1. alunite (KAl3(SO4)2(OH)6): SCAN cell length a 6.970 Å, length of lattice vector c 17.094 Å [measured: a = 6.96, c = 17.41 Å (alunite)]